First-principles data

* low-cristobalite SiO2(101) carrying 4.9 single (Q³) SiOH groups per 100 Å², reaction O-In(NMe2)2* + H2O → O-In(NMe2)(OH)* + HNMe2 (co-reactant's ligand exchange; following O-H* + In(NMe2)3 → O-In(NMe2)2* + HNMe2; the grafted In is bonded to one O and one OH of the surface), A_cell = 1.63 nm²: rev-vdW-DF2//r²SCAN+rVV10 (remark: not checked against measurements; the starting surface has a lower form) reactant E_ad (negative for exothermic adsorption) -0.75 eV, overall reaction energy ΔE (isolated reactants → isolated products) -0.13 eV, pre-desorption reaction energy E_rxn (vs. separated reactants) -0.90 eV, ΔE for desorption of the volatile product 0.77 eV
* Ge(100)-(2×1) slab, one SH plus one H per dimer, every SH on the same row side, etch step (*Ge)2(*GeH)Ge(SH) + HCl(g) → (*Ge)2GeCl(SH) + *GeH2 (HCl breaking the Ge-Ge dimer bond), at the site Ge, initially S at 2.26 Å and Ge at 2.45, 2.46, 2.50 Å, surface cell of 1.28 nm²: RPBE//r²SCAN+rVV10 (remark: not checked against measurements) binding energy of the reactant on the surface before reaction (negative if bound) 0.00 eV, reaction energy from the separated reactants to the product 0.41 eV
* bare InP(110), etch step *In + *PH2 + HBr(g) → *In-Br + PH3(g) (HBr turning PH2 into PH3; once the site has reacted with 2 HBr), 1.47 nm² cell: r²SCAN+rVV10 (remark: not checked against measurements; the reference surface relaxed to a lower form) binding energy of the reactant on the surface before reaction (negative if bound) -0.36 eV, overall reaction energy, separated reactants to separated products -0.62 eV, energy of the adsorbed product state with respect to the separated reactants -1.84 eV
* H:Si(001)-2×1, reaction GeH3SiH3(g) + H* → GeH3* + SiH4(g) (exchange with a surface group; the molecule's Ge atom gives one of its own H atoms to the leaving group, and takes the surface's) at a surface Si atom, A_cell = 2.36 nm²: r²SCAN+rVV10 (remark: not checked against measurements) reactant E_ad (negative for exothermic adsorption) -0.36 eV, overall reaction energy ΔE (isolated reactants → isolated products) -0.29 eV, pre-desorption reaction energy E_rxn (vs. separated reactants) -0.44 eV, ΔE for desorption of the volatile product 0.15 eV
* unpassivated MgO(100) surface, ligand transfer O* + Htfac → O-H* + tfac* (tfac = trifluoroacetylacetonate), which hands tfac to a top Mg atom (originally bonded to 5 O), 1.41 nm² slab cell: HSE06-D3(BJ)//r²SCAN+rVV10 (remark: not checked against measurements) binding energy of the reactant on the surface before reaction (negative if bound) -1.00 eV, reaction energy from the separated reactants to the product -1.82 eV
* (0001) surface of α-Al2O3, hydroxylated with 15.3 bridging OH per nm², reaction O-H* + SiMe(OMe)3 → O-SiMe(OMe)2* + MeOH (first ligand exchange), A_cell = 1.37 nm²: rev-vdW-DF2//r²SCAN+rVV10 (remark: not checked against measurements) reactant E_ad (negative for exothermic adsorption) -0.82 eV, overall reaction energy ΔE (isolated reactants → isolated products) -0.32 eV, ΔE_rxn (separated reactants → separated products, best site found) -0.50 eV, pre-desorption reaction energy E_rxn (vs. separated reactants) -0.97 eV, ΔE for desorption of the volatile product 0.65 eV
* a-Si3N4 with coverages of 4.3 nm⁻² for F and 4.3 nm⁻² for NH, etch step (*N)SiF3 + CF4(g) → *N(CF3) + SiF4(g) (CF4 breaking the last Si-N back bond; once the site has reacted with 2 HF), Si center with bond distances of 1.57, 1.58 and 1.58 Å to F and 1.67 Å to N before reaction, 1.67 Å bond cleaved, 1.16 nm² simulation cell: RPBE//r²SCAN+rVV10 (remark: not checked against measurements; one patch of a glass that a learned potential made; one site of one small amorphous model; the surface is metastable, as it has a lower form) initial-state adsorption energy E_ad (negative for binding) 0.11 eV
* hydroxylated wurtzite ZnO(10-10), with 3.0 terminal OH, 3.0 bridging OH and 3.0 H2O per nm², etch step *Zn + *OH + HF(g) → *Zn-F + H2O(g) (HF turning OH into H2O), A_cell = 1.34 nm²: r²SCAN+rVV10 (remark: not checked against measurements) initial-state adsorption energy E_ad (negative for binding) -0.85 eV, overall reaction energy (isolated reactants to isolated products) -0.34 eV, energy change on forming the adsorbed products from the separated reactants -1.09 eV, energy required to desorb the volatile reaction product 0.75 eV
* bare GaSb(110), etch step CH3F(g) → CH3 (on 1 Sb) + F (on 1 Ga) (CH3F breaking its C-F bond), 1.58 nm² cell: RPBE//r²SCAN+rVV10 (remark: not checked against measurements) initial-state adsorption energy E_ad (negative for binding) 0.07 eV, reaction energy from separated reactants to product -0.83 eV
* unpassivated clean GaAs(110) surface, reaction H2Se(g) → SeH* + H* (dissociative adsorption; SeH goes to the Ga atom and H to the As atom) at two bonded surface atoms (bare Ga and bare As), in-plane supercell area 1.35 nm²: HSE06-D3(BJ)//r²SCAN+rVV10 (remark: not checked against measurements) pre-reaction adsorption energy, negative when bound -1.03 eV, reaction energy relative to the separated reactants -1.28 eV
* hydroxylated monoclinic HfO2(-111) surface with terminal and bridging OH densities of 2.3 and 2.3 nm⁻², respectively, reaction O-W(NtBu)2(NMe2)* + H2O → O-W(NtBu)2(OH)* + HNMe2 (co-reactant's ligand exchange; following O-H* + W(NtBu)2(NMe2)2 → O-W(NtBu)2(NMe2)* + HNMe2; the grafted W is bonded to two O of the surface), in-plane supercell area 1.31 nm²: HSE06-D3(BJ)//r²SCAN+rVV10 (remark: not checked against measurements) pre-reaction adsorption energy, negative when bound -1.22 eV, reaction energy ΔE, separated reactants → separated products -0.26 eV, reaction energy ΔE, separated reactants → separated products, at the most favorable site found -0.40 eV, pre-desorption reaction energy, from separated reactants to adsorbed products -0.89 eV, energy cost of desorbing the gaseous product from the surface 0.64 eV
* chlorine-terminated Ge(001)-2×1 surface, reaction SiH2Cl2(g) + Cl* → H* + SiHCl3(g) (exchange with a surface group; the two bonds swap partners) at a surface Sn atom next to Ge, in-plane supercell area 2.56 nm²: RPBE//r²SCAN+rVV10 (remark: not checked against measurements) pre-reaction adsorption energy, negative when bound 0.41 eV, reaction energy ΔE, separated reactants → separated products -0.19 eV, pre-desorption reaction energy, from separated reactants to adsorbed products 0.03 eV, energy cost of desorbing the gaseous product from the surface -0.21 eV
* LiF(100) surface, ligand transfer F* + SiCl3(CH3) → Cl* + SiFCl2(CH3), which hands Cl to a top Li atom (originally bonded to 5 F), 1.18 nm² slab cell: ωB97M-V//r²SCAN+rVV10 (remark: not checked against measurements) binding energy of the reactant on the surface before reaction (negative if bound) -0.39 eV, energy of the adsorbed product state with respect to the separated reactants 0.50 eV, reaction energy with the surface in its lowest-energy configuration found, separated reactants to separated products -0.25 eV
* InN(0001)-2×2, N adatom structure, H-covered, reaction AlCl3(g) + H* → AlCl2* + HCl(g) (exchange with a surface group; the molecule's Cl atom bonds to the surface group's H atom, and the rest of the molecule stays on the surface) at a surface N adatom, in-plane supercell area 1.30 nm²: HSE06-D3(BJ)//r²SCAN+rVV10 (remark: not checked against measurements) pre-reaction adsorption energy, negative when bound -3.63 eV, reaction energy ΔE, separated reactants → separated products 0.06 eV, pre-desorption reaction energy, from separated reactants to adsorbed products -0.41 eV, energy cost of desorbing the gaseous product from the surface 0.47 eV
* hydroxylated anatase-phase TiO2 (001), terminal OH site density 4.7 per nm², reaction O-H* + TiCp(OMe)3 → O-Ti(C5H5)(OMe)2* + MeOH (first ligand exchange), in-plane supercell area 1.28 nm²: ωB97M-V//r²SCAN+rVV10 (remark: not checked against measurements) pre-reaction adsorption energy, negative when bound -1.46 eV, reaction energy ΔE, separated reactants → separated products -0.59 eV, reaction energy ΔE, separated reactants → separated products, at the most favorable site found -0.98 eV, pre-desorption reaction energy, from separated reactants to adsorbed products -1.01 eV, energy cost of desorbing the gaseous product from the surface 0.41 eV
* amorphous Si2N2O with NH2, OH and NH surface densities of 1.7, 3.4 and 3.4 nm⁻², respectively, etch step (*O)SiF3 + HCl(g) → *OH + SiClF3(g) (HCl breaking the last Si-O back bond; once the site has reacted with 2 HF; the site also has a dative bond to *NH2), at the Si (initially F 1.64/1.64/1.67 Å, N 1.75 Å, O 1.77 Å) where the 1.77 Å bond breaks, 1.18 nm² cell area: RPBE//r²SCAN+rVV10 (remark: not checked against measurements; a proton is already shared or passed in the adsorbed state; one patch of a glass that a learned potential made; one site of one small amorphous model; other bonds change too; the reference surface relaxed to a lower form; the surface is metastable, as it has a lower form) initial-state adsorption energy E_ad (negative for binding) -0.20 eV
* hydroxylated bixbyite In2O3(111), with 3.4 bridging OH per nm², reaction O-H* + AlCl3 → O-AlCl2* + HCl (first ligand exchange), 1.78 nm² cell: r²SCAN+rVV10 (remark: not checked against measurements) pre-reaction adsorption energy, negative when bound -3.23 eV, reaction energy ΔE, separated reactants → separated products -1.71 eV, reaction energy ΔE, separated reactants → separated products, at the most favorable site found -1.90 eV, pre-desorption reaction energy, from separated reactants to adsorbed products -2.10 eV, energy cost of desorbing the gaseous product from the surface 0.39 eV
* unpassivated clean AlN(11-20) surface, reaction Mg(C5H5)2(g) → MgC5H5* + C5H5* (dissociative adsorption; MgC5H5 goes to the N atom and C5H5 to the Al atom) at two top atoms that face each other across a trough (bare Al and bare N), in-plane supercell area 1.07 nm²: rev-vdW-DF2//r²SCAN+rVV10 (remark: not checked against measurements; crowded by its periodic images) pre-reaction adsorption energy, negative when bound -1.81 eV